Simulation summary

## first transition state of Al-N bond breaking in the aqueous etching of AlN by H$_3$PO$_4$ (modeled with the AlF$_2$(H$_2$O)-NHAl(OH)$_2$(H$_2$O) cluster), 3 further explicit waters, etchant at 1 mol/L, a path on which the metal first binds the new group; at this point: Al-O forms
ωB97M-V/SMD//B3LYP-D4 results
Al(central)–N(leaving) Wiberg index: 0.49
IAO charge on the central Al atom: 1.55 e
intrinsic atomic orbital (IAO) charge of the departing nitrogen: -1.04 e
Wiberg index of the developing Al···O bond: 0.12

## reaction Si(CH3)3(OCH(CH2N(CH3)2)(CH3))* → dmap* + Si(CH3)3* on Ni(111), dmap: 1-dimethylamino-2-propoxide
harmonic transition-state theory on RPBE//rev-vdW-DF2 results
lg(k$_{rev}$/s⁻¹) at 300 °C, site-normalised, unit coverages: -4.4
log10 γ at 300 °C, γ = reaction probability per gas-surface collision: -31.2

## hafnon (HfSiO$_4$), titanium at the hafnium position (Ti$_\text{Hf}$), charge -2, spin 1, about Cs symmetry, nucleus: O with 1 Si at 1.60 Å, 1 Hf at 2.05 Å and 1 Ti at 2.30 Å, 2.3 Å from the atom with the most spin, mean of 2 alike
HSE06 results
isotropic part of the ¹⁷O hyperfine tensor: -2.10 MHz
¹⁷O dipolar hyperfine coupling T (A∥ = a$_{iso}$ + 2T): 0.53 MHz
¹⁷O C$_Q$: -3.50 MHz
EFG asymmetry (V$_{xx}$ − V$_{yy}$)/V$_{zz}$: 0.16
spin density integrated over the atom's Voronoi cell: 0.020 electrons
PAW-sphere p spin population of the atom: 0.002 electrons

## a-In-Zn-O (cation ratio In:Zn = 2:1), metal atom (of those within 4 Å) whose 1s level changes most at interstitial H (charge +1)
LAK ΔSCF on r2SCAN geometries results
remark: not checked against measurements; a learned potential made the glass; without the cell's charged background, about 0.2 eV higher per unit of positive charge; some sites include a lasting rearrangement of the glass
In 3d BE shift vs. the defect-free film's In mean (average of 18 In sites): 0.08 eV
lowest In 3d binding energy shift among 18 In sites with respect to the In average in the defect-free film: -0.23 eV
ΔBE(In 3d) relative to the In mean in the defect-free film (max of 18 In sites): 0.64 eV
In 3d ⟨ΔE$_b$⟩ over the 11 sites with bonds to 5 O (zero at the mean In binding energy of the film without defects): 0.14 eV
In 3d ⟨ΔE$_b$⟩ over the 6 sites with bonds to 6 O (zero at the mean In binding energy of the film without defects): -0.01 eV

## CH$_3$N(CH$_2$)CH$_2$* on Al/Cu-terminated η2-CuAl(001), Miller indices in the b < c < a setting
RPBE//rev-vdW-DF2 results
remark: the same calculation in rev-vdW-DF2 missed its lab check
formation energy relative to CH$_4$(g), NH$_3$(g) and H$_2$(g): 3.20 eV

## W(110), with half a layer of O in threefold hollows (2×1), C atom (in CO; bonded to O, and to 3 W of the surface) of reacted Mo(CO)6 (split into C5MoO5 (on O) and CO (on W)), coverage 0.88 per nm²
RPBE ΔSCF on r2SCAN+rVV10 geometries results
remark: its lab check passed, but had no case like this; other products may be lower
C 1s core-level binding energy relative to E$_F$ (calibrated against one experimental peak): 285.05 eV

## titanium boride (TiB$_2$) (space group P6/mmm), Re in solid solution, rich limits set by the pure elements or spontaneous vacancies, ignoring other compounds
optB86b-vdW on r2SCAN geometries results
remark: the same calculation in r2SCAN missed its lab check; may not be converged with the cell's size; this route is in doubt
equilibrium activation energy for diffusion by the Ti vacancy mechanism, relative to its most stable site (Ti-rich limit): 11.41 eV
equilibrium activation energy for diffusion by the Ti vacancy mechanism, relative to its most stable site (B-rich limit): 8.12 eV

## zinc-blende SiGe, phosphorus-antimony pair (P$_\text{Ge}$–Sb$_\text{Si}$), an ordered alloy, charge 0, atom: Ge with 3 Si at 2.37 to 2.39 Å and 1 Sb at 2.62 Å, 2.6 Å from the defect
PBEsol ΔSCF on r2SCAN geometries results
remark: such values missed their lab check; one k-point can split like atoms by about 0.3 eV
E$_B$(Ge 2p) − E$_B$(Ge 2p, perfect crystal): 0.00 eV